{"compound": "hexagonal ScNb6Sn6", "space_group": "P6/mmm", "method": "r2SCAN", "real part ε_1 of the complex permittivity for 633 nm light": 1.4, "dielectric loss factor ε″ at 633 nm wavelength": 19}
{"compound": "monoclinic Na2AuSb2", "space_group": "C2/m", "method": "r2SCAN+rVV10", "real part ε_1 of the complex permittivity for 633 nm light": 9.6, "dielectric loss factor ε″ at 633 nm wavelength": 11}
{"compound": "orthorhombic TiNbP", "space_group": "Pnma", "method": "r2SCAN", "real part ε_1 of the complex permittivity for 633 nm light": 2.6, "dielectric loss factor ε″ at 633 nm wavelength": 27}
{"compound": "tetragonal BaIr2GaGe", "space_group": "P4/nmm", "method": "r2SCAN", "real part ε_1 of the complex permittivity for 633 nm light": 1.0, "dielectric loss factor ε″ at 633 nm wavelength": 18}
{"compound": "cubic BaAu4Bi", "space_group": "F-43m", "method": "r2SCAN", "real part ε_1 of the complex permittivity for 633 nm light": -1.0, "dielectric loss factor ε″ at 633 nm wavelength": 28}
{"compound": "orthorhombic ScNiIrZn", "space_group": "Pmmm", "method": "r2SCAN", "real part ε_1 of the complex permittivity for 633 nm light": -9.4, "dielectric loss factor ε″ at 633 nm wavelength": 33}
{"compound": "hexagonal ZrNiPdAl", "space_group": "P6_3mc", "method": "r2SCAN", "real part ε_1 of the complex permittivity for 633 nm light": 8.7, "dielectric loss factor ε″ at 633 nm wavelength": 12}
{"compound": "CaLaPd2P2", "space_group": "P-3m1", "method": "r2SCAN", "real part ε_1 of the complex permittivity for 633 nm light": 3.2, "dielectric loss factor ε″ at 633 nm wavelength": 9.8}
{"compound": "cubic ScRuRhAl", "space_group": "F-43m", "method": "r2SCAN", "real part ε_1 of the complex permittivity for 633 nm light": -0.13, "dielectric loss factor ε″ at 633 nm wavelength": 17}
{"compound": "RhPt6Ge", "space_group": "Fmmm", "method": "r2SCAN", "real part ε_1 of the complex permittivity for 633 nm light": -18, "dielectric loss factor ε″ at 633 nm wavelength": 26}
{"compound": "rhombohedral CaMg3Cu8", "space_group": "R3m", "method": "r2SCAN", "real part ε_1 of the complex permittivity for 633 nm light": -14, "dielectric loss factor ε″ at 633 nm wavelength": 9.4}
{"compound": "Sc3Ag2Au", "space_group": "P4/mmm", "method": "r2SCAN", "real part ε_1 of the complex permittivity for 633 nm light": -2.7, "dielectric loss factor ε″ at 633 nm wavelength": 5.8}
{"compound": "rhombohedral SrCu3Se3", "space_group": "R-3", "method": "r2SCAN", "real part ε_1 of the complex permittivity for 633 nm light": 4.9, "dielectric loss factor ε″ at 633 nm wavelength": 1.1}
{"compound": "hexagonal MnCoSi", "space_group": "P-62m", "method": "r2SCAN", "real part ε_1 of the complex permittivity for 633 nm light": 12, "dielectric loss factor ε″ at 633 nm wavelength": 25}
{"compound": "tetragonal YGa5Al", "space_group": "P4/mmm", "method": "r2SCAN", "real part ε_1 of the complex permittivity for 633 nm light": -25, "dielectric loss factor ε″ at 633 nm wavelength": 42}
{"compound": "tetragonal Ba2Ag4Ga3Ge", "space_group": "P-4m2", "method": "r2SCAN", "real part ε_1 of the complex permittivity for 633 nm light": -11, "dielectric loss factor ε″ at 633 nm wavelength": 17}
{"compound": "orthorhombic Pt3Cu5", "space_group": "Cmmm", "method": "r2SCAN", "real part ε_1 of the complex permittivity for 633 nm light": -8.3, "dielectric loss factor ε″ at 633 nm wavelength": 20}
{"compound": "rhombohedral Sr4Pt2Ag", "space_group": "R-3m", "method": "r2SCAN", "real part ε_1 of the complex permittivity for 633 nm light": -1.0, "dielectric loss factor ε″ at 633 nm wavelength": 16}
{"compound": "tetragonal LaGa2", "space_group": "I4_1/amd", "method": "r2SCAN", "real part ε_1 of the complex permittivity for 633 nm light": 6.5, "dielectric loss factor ε″ at 633 nm wavelength": 18}
{"compound": "monoclinic Rh3IrSn4", "space_group": "Pm", "method": "r2SCAN", "real part ε_1 of the complex permittivity for 633 nm light": -3.4, "dielectric loss factor ε″ at 633 nm wavelength": 18}
{"compound": "tetragonal Sr2Au3Ga4Sn", "space_group": "P-4m2", "method": "r2SCAN", "real part ε_1 of the complex permittivity for 633 nm light": -8.4, "dielectric loss factor ε″ at 633 nm wavelength": 21}
{"compound": "cubic Mg2RhPd", "space_group": "Fm-3m", "method": "r2SCAN", "real part ε_1 of the complex permittivity for 633 nm light": -7.9, "dielectric loss factor ε″ at 633 nm wavelength": 17}
{"compound": "tetragonal Pd2ZnAl3", "space_group": "P4/mmm", "method": "r2SCAN", "real part ε_1 of the complex permittivity for 633 nm light": -7.7, "dielectric loss factor ε″ at 633 nm wavelength": 24}
{"compound": "monoclinic YZn11Si", "space_group": "C2/m", "method": "r2SCAN", "real part ε_1 of the complex permittivity for 633 nm light": -11, "dielectric loss factor ε″ at 633 nm wavelength": 43}